a-InGaZnO$_{4}$ at a low density of 5.53 g/cm³, O atom (neighbours Ga at 1.80 Å (which has 4 O), Zn at 1.94 Å (4 O), In at 2.22 Å (6 O); 2.55 Å from the defect) at an O vacancy holding two H (charge +1; as two H on metals; the missing O was bonded to 2 In, 1 Ga and 1 Zn; nearest metals Ga at 1.7 Å, Zn at 2.0 Å, In at 2.6 Å, In at 2.9 Å and Ga at 3.1 Å); HSE06 on r2SCAN geometries (remark: a learned potential made the glass; the structure isn't a minimum in HSE06; this form is never the stable one in HSE06); local s spin magnetization inside the PAW sphere 0.002 electrons; n$_{p}$↑ − n$_{p}$↓ within the atomic PAW sphere 0.036 electrons
amorphous SiO$_{2}$ (densified), reaction Si-O + H2O → Si-OH + H-O of one molecule with one Si-O bond, scission of a representative 1.61 Å bond, with 4 O around the attacked silicon and 2 Si subtending 143° at the leaving oxygen; rev-vdW-DF2 on r2SCAN+rVV10 geometries (remark: barely checked against measurements; the glass is a bond-switching model; probably about 0.2 eV too low, to judge by coupled cluster on molecules); energy of the transition state with respect to the separated reactants (free molecule and glass) 1.60 eV
monoclinic hafnium oxide, Ni interstitial, at the global minimum of its migration energy profile; PBEsol (remark: not checked against measurements); defect relaxation volume for q = 0 5.4 Å^3